Computed values

AlB2-type vanadium diboride (space group P6/mmm, #191); WC; DOS within ~0.4 eV of EF: 0.400 states/eV per atom
tetragonal AlLiPdSc (space group I-4m2, #119); hybrid DFT (HSE06) (remark: without LO-TO splitting); highest-frequency Γ mode without LO–TO splitting: 402 cm^-1